Simulation summary

[r²SCAN] Li5Si3B12 in I-4m2, #119: computed energy gap = 0.00 eV
[r2SCAN+rVV10] La2Ac4O6Te3 in Fmmm: computed energy gap = 2.52 eV
[HSE06] CaHfO3 in Cmcm: computed energy gap = 4.70 eV
[HSE06] NaGeVO5 in P2_1/c, #14: computed energy gap = 3.62 eV
[r²SCAN] Au2Al7N7 in P3m1, #156: computed energy gap = 0.00 eV
[HSE06] SnTa2O6 in P-31m, #162: computed energy gap = 2.83 eV
[r²SCAN] Cu2Ge in P-62m, #189: computed energy gap = 0.00 eV
[HSE06] Hg2CdS3 in C2, #5: computed energy gap = 2.45 eV
[r2SCAN+rVV10] CdGeTeSe in P3m1, #156: computed energy gap = 0.91 eV
[r²SCAN] Fe2ZnGa5 in P4_2/m, #84: computed energy gap = 0.12 eV
[r²SCAN] Rb6CaF8 in Fm-3m: computed energy gap = 6.20 eV
[HSE06] La2Pt2O7 in Fd-3m, #227: computed energy gap = 2.50 eV
[G0W0 with spin-orbit coupling] K2SnSi3O9·H2O in P2_1/c, #14: computed energy gap = 7.54 eV
[HSE06] LaY(BF4)6 in R-3, #148: computed energy gap = 9.42 eV
[DD-r2SCANH] LiBe2AlS4 in I-4, #82: computed energy gap = 4.90 eV
[HSE06] Na6Cd9TiSn2O18 in C2, #5: computed energy gap = 2.31 eV